Pt2NiGe (space group Fmmm); r²SCAN; resistivity times mean free path along worst axis 53.6 ×10⁻¹⁶ Ω m²